First-principles data

## shorted metal-ferroelectric-metal structure of Pca2_1 Hf0.5Zr0.5O2(001) with Ti-terminated TiN(111) as top and bottom electrodes, N = 8 cation planes, ordered alloy, strained rock-salt TiN fitted to the film, atomically sharp single-domain model, polarization referenced to cubic fluorite, Ta replacing the electrode metal in the plane touching the top interface, polarization directed away from the top interface
PBEsol on r2SCAN+rVV10 geometries results
remark: not checked against measurements; the film became distorted at an interface; the reference film became distorted at an interface
ΔSBH_n (top interface, relative to unmodified): 0.04 eV

## bixbyite In2O3, Zn_In-V_O pair, ground-state configuration in each charge state
DD-r2SCAN results
remark: not checked against measurements
Ω_rel for q = +1 with EF at the valence-band maximum: -1.8 Å3
relaxation volume in charge state +1 with the Fermi level at the conduction band minimum: 3.9 Å3
lowest (most negative or least positive) strain derivative of the formation energy among defect orientations, (001) biaxial tension, charge state +1, Fermi level at the valence band maximum: 15 meV/%
biaxial strain coefficient of the defect formation energy ((001) plane, tensile positive), highest value over all orientations, charge state +1, Fermi energy at the valence-band edge: 27 meV/%
dE_f/dε for uniaxial stress ∥ [110] (ε > 0 in tension, q = +1, EF = E_VBM, min. over orientations): -27 meV/%
upper limit over orientations of the formation energy vs. tensile strain slope, uniaxial stress along [110], charge +1, Fermi energy at the valence band edge: 42 meV/%

## Ge, Ru_Ge center, at the measured lattice, charge -1, spin 1/2, about C3v symmetry, nucleus: Ge with 4 Ge at 2.45 Å, 4.08 Å from the atom with the most spin, mean of 3 alike
HSE06 results
remark: sensitive to the k-mesh; rough, as it's sensitive to the k-mesh; the isotropic part lacks core polarization
⁷³Ge isotropic HF parameter a: -40.4 MHz
⁷³Ge anisotropic hf coupling A_aniso (A∥ = A_iso + 2A_aniso): -1.44 MHz

## AlSb (F-43m) with a substitutional germanium concentration of 1.1×10²¹ cm⁻³ (6.25% of the antimony sublattice), ordered doping with neutral centers, lattice parameters constrained to undoped r2SCAN+rVV10 values, excluding spin-orbit coupling
r2SCAN results
remark: not checked against measurements
energy of the VBM above the Fermi level for the undoped host at the same hole concentration, assuming rigid bands: 0.272 eV
DOS at the Fermi level in the rigid-band approximation (undoped host, same hole density): 6.2e+21 per eV per cm³